Computed values

Task: estimate the PBE+D3 result for Sr<sub>2</sub>CdP<sub>2</sub> (space group Ibam).
Answer: enthalpy of formation -0.88 eV per atom

Task: estimate the MACE-MPA-0 (machine-learned potential) result for LiBiO<sub>3</sub> (lithium bismuthate) (space group R3c).
Answer: enthalpy of formation -1.36 eV per atom

Task: estimate the r2SCAN+rVV10 result for Ti<sub>2</sub>ZrMoSi<sub>4</sub> (space group Pmm2) (remark: doubtful: it includes the strain energy of another functional's geometry).
Answer: enthalpy of formation -0.42 eV per atom

Q: What does r2SCAN give for CsPbCl<sub>3</sub> (cesium lead chloride) (space group Amm2) (remark: doubtful: it includes the strain energy of another functional's geometry)?
A: The enthalpy of formation is -1.78 eV per atom.

Q: What does LDA give for InGaN<sub>2</sub> (space group R3m)?
A: The enthalpy of formation is -0.42 eV per atom.

Task: estimate the SevenNet-l3i5 (machine-learned potential) result for Mg<sub>3</sub>Zn<sub>2</sub>S<sub>3</sub>Se<sub>2</sub> (space group R3m).
Answer: enthalpy of formation -1.13 eV per atom

Q: What does LDA give for a two-dimensional (2D) nanosheet of Ti<sub>2</sub>Te<sub>3</sub>S (remark: doubtful: it includes the strain energy of another functional's geometry)?
A: The enthalpy of formation is -0.74 eV per atom.

Task: estimate the r2SCAN+D3(BJ) result for TaMoS3Se (space group P3m1).
Answer: enthalpy of formation -1.07 eV per atom

Task: estimate the LDA result for Y<sub>3</sub>Sc<sub>3</sub>AlN<sub>7</sub> (space group R3m).
Answer: enthalpy of formation -2.26 eV per atom

Q: What does SevenNet-0 (machine-learned potential) give for NiAl<sub>4</sub> (space group R-3m)?
A: The enthalpy of formation is -0.18 eV per atom.

Task: estimate the PET-OMat-S (machine-learned potential) result for Cd5HgS6 (space group P3m1).
Answer: enthalpy of formation -0.56 eV per atom

Task: estimate the revTPSS result for CoCu2In (space group P4/mmm) (remark: doubtful: it includes the strain energy of another functional's geometry).
Answer: enthalpy of formation 0.12 eV per atom